Calculated properties

[HSE06] Ga3Cu4TlCl16 [C222]: theoretical E_gap with SO coupling = 1.73 eV